Calculated properties

At the PBEsol level, Ag2In (#166) shows an a of 3.060 Å, a c-axis lattice parameter of 20.79 Å, a theoretical density of 9.768 g/cc and an average nearest-neighbor distance of 2.873 Å.
According to PBE, PdPtGe (#6) ((010) in-plane biaxial strain of +1.6%) has an a of 6.850 Å, a lattice constant b of 3.436 Å, a c-axis lattice parameter of 6.888 Å, a theoretical density of 13.23 g/cc, an average nearest-neighbor distance of 2.554 Å and a shortest Pt–neighbor distance in the first coordination shell of 2.500 Å.
At the PBEsol level, a sheet of Li4OI2 shows an a of 4.014 Å, an average nearest-neighbor distance of 2.190 Å, a vertical distance between the top and bottom atoms of 4.744 Å, a shortest Li–neighbor distance in the first coordination shell of 1.849 Å and a d_max from Li to its first coordination shell of 2.007 Å.
At the PBEsol level, FePtNi6 (#25) shows an a of 4.078 Å, a lattice constant b of 5.038 Å, a c-axis lattice parameter of 4.348 Å, a theoretical density of 11.21 g/cc and an average nearest-neighbor distance of 2.472 Å.
According to r2SCAN, MoRuGe2 (P21) has an a of 4.918 Å, a lattice constant b of 4.882 Å, a c-axis lattice parameter of 4.934 Å, a theoretical density of 9.595 g/cc, an average nearest-neighbor distance of 2.470 Å and a ∠(a, c) of the conventional cell of 90.42 degrees.
According to PBEsol, CuS (#131) ((001) in-plane biaxial strain of +1%) has an a of 3.460 Å, a c-axis lattice parameter of 5.883 Å, a theoretical density of 4.509 g/cc, an average nearest-neighbor distance of 2.271 Å, a shortest S–neighbor distance in the first coordination shell of 2.271 Å and a d_max from S to its first coordination shell of 2.271 Å. As measured, unstrained CuS (covellite, P63/mmc) has a density of 4.682 g/cm³ (X-ray).
According to PBE, In2GaAsSb2 (#156) has an a of 4.491 Å, a c-axis lattice parameter of 11.00 Å, a theoretical density of 5.337 g/cc and an average nearest-neighbor distance of 2.678 Å.
At the PBEsol level, Mg3InGaO6 (#160) shows an a of 3.327 Å, a c-axis lattice parameter of 40.64 Å, a theoretical density of 4.520 g/cc, an average nearest-neighbor distance of 1.973 Å, a shortest O–neighbor distance in the first coordination shell of 1.921 Å and a d_max from O to its first coordination shell of 2.198 Å.
According to r2SCAN, Nb2InC MAX phase ((11-20) in-plane biaxial strain of +1.5%) has an a of 3.211 Å, a c-axis lattice parameter of 14.66 Å, a theoretical density of 8.031 g/cc, an average nearest-neighbor distance of 2.412 Å, a shortest In–neighbor distance in the first coordination shell of 3.079 Å and a d_max from In to its first coordination shell of 3.211 Å. When unstrained Nb2InC (P63/mmc) is measured, a = 3.17, c = 14.37 Å and the density is 8.3 g/cm³.
At the PBEsol level, RuRhCo2Al4 (#25) (+0.5% uniaxial deformation along [001]) shows an a of 2.923 Å, a lattice constant b of 4.092 Å, a c-axis lattice parameter of 16.44 Å, a theoretical density of 7.258 g/cc, an average nearest-neighbor distance of 2.480 Å and a shortest Co–neighbor distance in the first coordination shell of 2.425 Å.
At the PBE level, LiGdOS (#129) ((001) in-plane biaxial strain of -1%) shows an a of 3.841 Å, a c-axis lattice parameter of 8.684 Å, a theoretical density of 5.503 g/cc, an average nearest-neighbor distance of 2.341 Å, a shortest S–neighbor distance in the first coordination shell of 2.421 Å and a d_max from S to its first coordination shell of 2.421 Å.
According to LDA, Ag2Cu2PF (#99) has an a of 4.158 Å, a c-axis lattice parameter of 4.989 Å, a theoretical density of 7.562 g/cc, an average nearest-neighbor distance of 2.227 Å, a shortest F–neighbor distance in the first coordination shell of 2.167 Å and a d_max from F to its first coordination shell of 2.424 Å.